Simulation summary

cubic PtAl intermetallic [P2$_{1}$3] was studied in RPBE on rescaled r2SCAN geometries (remark: not checked against measurements), where its area-normalized bulk ballistic conductance G$_{bal}$/A along [001] at 300 K equals 0.232 ×10¹⁵ S/m².